First-principles data

formula & space group & method & remark & minimum optical phonon frequency ω$_{min}$ at the Γ point (imaginary modes negative) [cm^-1] \\
\hline
InB$_{3}$P$_{4}$ & P$\bar{4}$3m & DFT-PBEsol & - & 127.4 \\
Heusler VMn2Al & Fm-3m & DFT-r2SCAN & doubtful & 187.9 \\
AlGa$_{3}$In$_{2}$P$_{6}$ & Cm & GFN1-xTB (tight binding) & - & 50.41 \\
CoRhAl & P3m1 & SevenNet-0 (machine-learned potential) & - & 102.9 \\